Simulation summary

Crystal  Space group  System  Method  Remark  Result
α-Al<sub>2</sub>O<sub>3</sub>  -  Rh<sub>Al</sub>, charge +1, spin 1/2, about C1 symmetry, nucleus: O with 3 Al at 1.86 to 2.01 Å and 1 Rh at 1.94 Å, 1.94 Å from the atom with the most spin  HSE06  -  principal component of A(¹⁷O) with the smallest absolute value 3.62 MHz; intermediate-magnitude principal value of the ¹⁷O hyperfine tensor 5.81 MHz; principal component of A(¹⁷O) with the largest absolute value -31.8 MHz; core-polarisation term of the isotropic ¹⁷O HFCC 8.40 MHz
cubic BN (F-43m) with C on 1.56% of the B sites (1.3×10²¹ cm⁻³)  -  periodic array of neutral dopants, at the undoped r2SCAN lattice, site symmetry 3m, no spin-orbit coupling  HSE06 on r2SCAN geometries  not checked against measurements  rms electron–impurity matrix element times supercell volume at momentum transfer 1.74 Å⁻¹, 0.00 eV from the band edge 67 eV Å³
NiSi2  Fm-3m  Fe migration by the interstitial mechanism  r2SCAN  -  Bader charge of Fe in the lowest-energy configuration -0.75 e; μ(Fe) in the lowest-energy state 0 Bohr magnetons; relaxation volume in the lowest-energy state 1.4 Å³; closest Fe-Si contact in the lowest-energy structure 2.30 angstrom; closest Fe-Ni contact in the lowest-energy structure 2.78 angstrom
amorphous ternary oxide containing indium and zinc in a mole ratio of 1 to 5  -  O atom (bonded to 4 Zn; 3.07 Å from the defect) at an O vacancy (charge 0; the missing O was bonded to 4 Zn; nearest metals Zn at 1.6 Å, Zn at 1.7 Å, Zn at 1.8 Å, Zn at 2.5 Å and In at 3.0 Å)  r2SCAN  such values missed their lab check; a learned potential made the glass; it may ionize in a larger cell  ¹⁷O quadrupole coupling constant (C_Q) 4.06 MHz; EFG tensor asymmetry 0.63
zirconium oxide ZrO<sub>2</sub>  P2<sub>1</sub>/c  tensile loading ∥ [100], lateral and shear stresses relaxed, baddeleyite structure, a < b < c, monoclinic angle β = 99°  r2SCAN  this method missed its lab check; the functionals may not fail in the same way; the crystal gives way abruptly  tensile σ<sub>ideal</sub> (first true-stress peak) 26.0 GPa
breaking of the silicon–silicon bond in SiF<sub>3</sub>-SiF<sub>3</sub> (a molecular model of silicon) by the OH⁻ ion in water  -  with 3 extra explicit water molecules and 1 M etchant, via an associative route  LC-ωPBE-D3(BJ)/SMD//B3LYP-D4  this method missed its lab check; the change with temperature is unreliable  decadic logarithm of the Eyring–Polanyi rate per bond in s⁻¹ at 80 °C with etchant at 1 mol dm⁻³ 4.2
gaseous W((CH3)3CNH)Cl5  -  -  ωB97X-D3(BJ)  -  permanent electric dipole moment (μ) 5.65 D
amorphous phase of In-Ga-Zn-O with 1:4:1 cation stoichiometry  -  O atom (bonded to 3 Ga at 1.83 to 1.99 Å), defect-free quenched configuration #7  HSE06 on r2SCAN geometries  such values missed their lab check; a learned potential made the glass  ¹⁷O quadrupole coupling constant (C_Q) -4.94 MHz
hexagonal BN  -  (N<sub>B</sub>–H<sub>i</sub>) defect complex, at the measured lattice, charge -2, spin 1/2, about C1 symmetry, nucleus: B with 4 N at 1.53 to 1.56 Å, 1.56 Å from the atom with the most spin  r2SCAN on HSE06 geometries  -  boron-11 quadrupole coupling constant (QCC) 0.74 MHz; atomic spin population (Voronoi partitioning) -0.002 electrons
*Hf(NH<sub>3</sub>)Cl<sub>3</sub> → *Hf(NH<sub>2</sub>)Cl<sub>3</sub> + *H on the Hf/N-terminated HfN(100) facet  -  -  optB88-vdW//rev-vdW-DF2  the same calculation in rev-vdW-DF2 missed its lab check; the barrier may be too low, as DFT didn't follow the whole path  forward activation barrier from the adsorbed reactant 0.25 eV
rhombohedral perovskite LaAlO<sub>3</sub>  -  (Sr<sub>La</sub>–H<sub>i</sub>) defect complex, lowest-energy configuration for each charge state  DD-r2SCAN  rough, as the host's stress is far from linear; the supercell may bias an open shell's anisotropy; depends on the cell's size; not checked against measurements  ∂E^f/∂ε<sub>biax</sub>, (001) plane, tensile ε > 0, q = +1, E<sub>F</sub> = VBM -32 meV/%; dE_f/dε for uniaxial stress ∥ [100] (ε > 0 in tension, q = +1, E<sub>F</sub> = E<sub>VBM</sub>, min. over orientations) -100 meV/%; maximum strain derivative of the defect formation energy over orientations, uniaxial tension along [100], charge state +1, Fermi level at the VBM 51 meV/%
interstitial Cl in amorphous In-Zn-O with an In/Zn atomic ratio of 5/1  -  site average  r2SCAN + transition-state theory  a learned potential made the glass; not checked against measurements; a lower hop is often missed; one hop doesn't show how mobile it is  log10(rate/s⁻¹) of the lowest-barrier Cl hop to a new site, q = -1, T = 100 °C -4.4; log10(rate/s⁻¹) of the lowest-barrier Cl hop to a new site, q = -1, T = 250 °C 0.5; log10(rate/s⁻¹) of the lowest-barrier Cl hop to a new site, q = -1, T = 400 °C 3.3
C  Fd-3m  Al on C's site next to Al on C's site, charge 0, atom: Al with 6 C at 1.84 to 2.33 Å and 1 Al at 2.21 Å, part of the defect  PBEsol ΔSCF on r2SCAN geometries  such values missed their lab check, which had only other elements; one k-point can split like atoms by about 0.3 eV  Al 2p binding energy minus that of aluminum substituting for carbon in charge state -1 2.05 eV
amorphous ternary oxide containing indium and gallium in a mole ratio of 1 to 5  -  Ga atom (with a share of the trapped electrons; neighbours O at 1.86, 1.91 and 1.96 Å; nearest metal Ga at 2.42 Å; 1.7 Å from the defect) at an O vacancy (charge 0; the missing O was bonded to 3 Ga; nearest metals Ga at 1.7 Å, Ga at 2.2 Å, Ga at 2.2 Å, Ga at 3.4 Å and Ga at 3.5 Å)  r2SCAN  not checked against measurements; a learned potential made the glass; includes a lasting rearrangement of the glass; with the core hole its sign may differ  ΔE<sub>B</sub>(Ga 1s, initial state) with respect to the pristine-film Ga average 0.07 eV; Ga 1s binding energy shift without final-state effects, relative to the same atom in the absence of the defect 0.00 eV
bare MgO(100)  -  Hf atom (in a molecule with no bond to the surface; bonded to 3 N and 5 C) of intact adsorbed HfCp(NMe2)3, coverage 0.71 per nm²  HSE06 ΔSCF on r2SCAN+rVV10 geometries  its lab check passed, but had no case like this; its calibration, in a metal, may not carry over; less sure for a transition metal in a compound  Hf 4f7/2 binding energy (referenced to the vacuum level of the adsorbate-free surface, calibrated to one measured line) 20.86 eV
W  Im-3m  step running along [0-11] that results from misorientation towards (100) on the (211) surface, non-reconstructed (12 5 5) vicinal slab, 1 ML step height, 15.5 Å terrace width  r2SCAN+rVV10 on rescaled PBEsol geometries  run without spin, though a magnetic state lies lower; such dipoles came out smaller than the few measured ones  step dipole moment per repeat unit (positive when it reduces the work function) 0.243 D
reaction Ti(CH3)Cl3* → TiCl3* + CH3* on Al-terminated γ-TiAl(110) precovered with 8.8 H per nm²  -  surface cell area 1.37 nm²  harmonic transition-state theory on RPBE//rev-vdW-DF2  may be too fast, as any rise to the separated fragments isn't counted  base-10 logarithm of the forward reaction rate constant in s⁻¹ at 200 °C 6.0; base-10 logarithm of the forward reaction rate constant in s⁻¹ at 300 °C 7.4; base-10 logarithm of the forward reaction rate constant in s⁻¹ at 400 °C 8.3; log10 of the reactive sticking probability at 300 °C, assuming no blocking by the layer -0.3
near-interface V_O–Cl complex for a-Al<sub>2</sub>O<sub>3</sub> on ZnO(11-20)  -  a-Al<sub>2</sub>O<sub>3</sub> side of interface 1, d = 0.5 Å  HISS  one site in one model; a lower structure may be missing; not checked against measurements  binding energy with respect to free atomic chlorine (positive if favorable) for a Fermi level at the ZnO valence band edge -1.06 eV; energy cost of removing the bound Cl as a free atom with E<sub>F</sub> at mid-gap of ZnO 0.66 eV; Cl binding energy E<sub>b</sub> (free-atom reference, positive if bound, E<sub>F</sub> at the ZnO CBM) 2.38 eV
oxygen interstitial close to the amorphous HfO<sub>2</sub>/amorphous InGa<sub>3</sub>Zn<sub>2</sub>O<sub>8</sub> interface  -  d = 0.3 Å into a-InGa<sub>3</sub>Zn<sub>2</sub>O<sub>8</sub> (interface 1), coordination 1 O + 2 Zn for charge +1 and 2 Hf + 2 Zn for charge -2  HISS  one site in one model; includes a wider rearrangement of the stack; not converged with the cell's size; the same calculation in HSE06 missed its lab check  effective electron correlation energy, U_eff, of the defect in charge state 0 0.32 eV
tungstenite (WS<sub>2</sub>)  P6<sub>3</sub>/mmc  V<sub>W</sub>, spin state with total moment 1 μB for defect charge -1 and 2 μB for defect charge -2  r2SCAN  the spin is unsure; an unsure charge correction; such values missed their lab check  Franck–Condon relaxation energy in charge state -1 after a vertical transition from charge state -2 0.05 eV; Huang–Rhys factor S for relaxation in charge state -1 from the geometry of charge state -2 2.7; effective phonon energy ħΩ in charge state -1, along the -1/-2 configuration coordinate 19 meV; Franck–Condon relaxation energy in charge state -2 after a vertical transition from charge state -1 0.05 eV; Huang–Rhys factor S for relaxation in charge state -2 from the geometry of charge state -1 2.6; effective phonon energy ħΩ in charge state -2, along the -1/-2 configuration coordinate 18 meV
amorphous ternary oxide containing indium and gallium in a mole ratio of 3 to 1  -  O atom (neighbours Ga at 2.10 Å (which has 5 O), In at 2.20 Å (5 O), In at 2.21 Å (5 O), In at 2.21 Å (6 O)), quenched, defect-free, sample ID 8, 1 eV broadening applied, energy calibrant: measured ZnO peak  r2SCAN with a full core hole  not checked against measurements; a learned potential made the glass  absolute height of the 1st of 3 peaks in the oxygen K-edge absorption spectrum 1.35 Mb; peak absorption cross section at the oxygen K edge (2nd peak out of 3) 0.76 Mb; O K-edge XANES intensity at the top of peak 3 of 3 (as a cross section) 0.72 Mb
amorphous In-Ga-Zn oxide (In:Ga:Zn = 2:1:3)  -  In atom (bonded to 6 O; 2.48 Å from the defect) at interstitial H (charge +1; as a hydroxyl; nearest metals In at 2.5 Å, Zn at 2.6 Å, In at 2.6 Å, Zn at 2.7 Å and Zn at 2.8 Å)  r2SCAN  such values missed their lab check, which had only other elements; a learned potential made the glass  indium-115 quadrupolar coupling C_Q -162 MHz; EFG tensor asymmetry 0.38
bare anatase TiO2(101)  -  F atom (in F3Si; bonded to Si; one of 2 alike) of reacted SiF4 (split into F3Si (on O and Ti) and F (on Ti)), coverage 0.86 per nm²  r2SCAN on r2SCAN+rVV10 geometries  other products may be lower  Bader atomic charge q(F) in the electronic ground state -0.82 e; final-state partial charge on F from Bader analysis, including the charge of the core hole 0.02 e; adsorbate's uptake of Bader electrons in response to core ionisation (overstates the charge transfer) 0.16; CLS_max − CLS_min for F 1s over like atoms (initial state) 0.05 eV
GaAlAs<sub>2</sub>:C (P-4m2, 12.5% of Al sites, [C] = 1.4×10²¹ cm⁻³)  -  periodically doped ordered alloy, neutral impurities, r2SCAN cell parameters from before doping, excluding SOC  LAK on r2SCAN geometries  not checked against measurements  M<sub>tot</sub> per dopant 0.78 Bohr magnetons; on-site magnetic moment of carbon 0.10 Bohr magnetons; magnetic moment on the neighbours of C 0.17 Bohr magnetons